{"formula": "ordered LuTa0.5Nb0.5O4", "sg": "P2, No. 3", "xc": "SCAN", "hole mass (harmonic mean over directions) [m_e]": 1.928}
{"formula": "Al3GaN6Sc2", "sg": "Cm, No. 8", "case": "(100) plane strained biaxially by +1%", "xc": "DFT (PBE)", "hole mass (harmonic mean over directions) [m_e]": 0.360, "energy relative to the unstrained cell [meV/atom]": 2.953, "mean in-plane stress, positive in tension [GPa]": 4.933}
{"formula": "cubic calcium zirconate", "sg": "Pm-3m, No. 221", "xc": "WC", "remark": "doubtful", "hole mass (harmonic mean over directions) [m_e]": 1.237}
{"formula": "AlLa2O6Sc", "sg": "P4/mmm, No. 123", "case": "under an applied pressure of 4 GPa", "xc": "r2SCAN meta-GGA", "hole mass (harmonic mean over directions) [m_e]": 0.758}
{"formula": "Cl2IK3", "sg": "P-6m2, No. 187", "xc": "DFT (PBE)", "hole mass (harmonic mean over directions) [m_e]": 0.997}
{"formula": "ordered Mg0.75Zn0.25O", "sg": "Cmmm, No. 65", "xc": "LAK", "remark": "doubtful", "hole mass (harmonic mean over directions) [m_e]": 1.579}
{"formula": "Hg3Pb3S3Se2Te", "sg": "P31m, No. 157", "xc": "DFT (PBEsol)", "hole mass (harmonic mean over directions) [m_e]": 0.590}
{"formula": "ordered W0.5Mo0.5S2", "sg": "P-6m2, No. 187", "case": "(0001) plane strained biaxially by +0.5%", "xc": "DFT-LDA", "hole mass (harmonic mean over directions) [m_e]": 0.650}
{"formula": "magnesium metasilicate", "sg": "C2/m, No. 12", "case": "+0.75% [010] uniaxial strain", "xc": "DFT (PBEsol)", "hole mass (harmonic mean over directions) [m_e]": 2.586, "energy relative to the unstrained cell [meV/atom]": 0.531, "uniaxial stress, positive in tension [GPa]": 2.233}
{"formula": "LaO6Sc2Y", "sg": "P-3m1, No. 164", "xc": "mBJ", "hole mass (harmonic mean over directions) [m_e]": 2.078}
{"formula": "monoclinic zirconium dioxide", "sg": "P21/c, No. 14", "case": "+1.6% biaxial strain parallel to (100), zero out-of-plane strain", "xc": "DFT (PBE)", "remark": "doubtful", "hole mass (harmonic mean over directions) [m_e]": 3.140}
{"formula": "Pb2TiSnO6", "sg": "I4mm", "case": "+1.6% biaxial strain in the (001) plane, other dimensions held", "xc": "r2SCAN meta-GGA", "hole mass (harmonic mean over directions) [m_e]": 0.723, "energy relative to the unstrained cell [meV/atom]": 6.662, "mean in-plane stress, positive in tension [GPa]": 5.363}
{"formula": "sodium germanate", "sg": "Cmc21, No. 36", "case": "(001) plane strained biaxially by +1.5%", "xc": "r²SCAN+D3(BJ)", "hole mass (harmonic mean over directions) [m_e]": 3.357}
{"formula": "CuPt-ordered GaP0.5As0.5", "xc": "DFT (PBEsol)", "hole mass (harmonic mean over directions) [m_e]": 0.115}
{"formula": "Ge3Hf3N8", "sg": "R3, No. 146", "xc": "DFT (PBEsol)", "hole mass (harmonic mean over directions) [m_e]": 1.292}
{"formula": "tin nitride", "sg": "P31c, No. 159", "xc": "DFT (PBE)", "remark": "doubtful", "hole mass (harmonic mean over directions) [m_e]": 1.498}
{"formula": "silver aluminium sulfide", "sg": "P3m1, No. 156", "case": "uniaxially strained by +2% along [1-100], zero transverse strain", "xc": "AM05", "remark": "doubtful", "hole mass (harmonic mean over directions) [m_e]": 0.806}
{"formula": "F8Mg3Pb", "sg": "Pm-3m, No. 221", "xc": "PBEsol+D3", "hole mass (harmonic mean over directions) [m_e]": 1.944}
{"formula": "CdInAlO4", "sg": "R3m", "case": "+2% uniaxial strain along [11-20], other dimensions held", "xc": "PBEsol+D3", "remark": "doubtful: the differences between the cells may be largely numerical noise or rounding", "hole mass (harmonic mean over directions) [m_e]": 2.779}
{"formula": "Al3B3N8Sc2", "sg": "Pm, No. 6", "case": "under an applied pressure of 4 GPa", "xc": "r2SCAN meta-GGA", "hole mass (harmonic mean over directions) [m_e]": 1.345}
{"formula": "cubic BaTiO3", "sg": "Pm-3m", "xc": "r2SCAN meta-GGA", "remark": "doubtful", "hole mass (harmonic mean over directions) [m_e]": 1.121}
{"formula": "ordered Cd0.2Zn0.8S", "sg": "P3m1, No. 156", "case": "(0001) plane strained biaxially by -1%", "xc": "r2SCAN meta-GGA", "hole mass (harmonic mean over directions) [m_e]": 0.668, "energy relative to the unstrained cell [meV/atom]": 2.052, "mean in-plane stress, positive in tension [GPa]": -1.457}
{"formula": "CdIn2Se2Te2", "sg": "C2, No. 5", "case": "uniaxially strained by +3% along [100], zero transverse strain", "xc": "DFT (PBE)", "hole mass (harmonic mean over directions) [m_e]": 0.232, "energy relative to the unstrained cell [meV/atom]": 4.183, "uniaxial stress, positive in tension [GPa]": 1.442}
{"formula": "AlN", "sg": "P63/mmc", "case": "+1.5% uniaxial strain along [11-20], other dimensions held", "xc": "DFT (PBEsol)", "hole mass (harmonic mean over directions) [m_e]": 0.677, "energy relative to the unstrained cell [meV/atom]": 3.268, "uniaxial stress, positive in tension [GPa]": 8.230}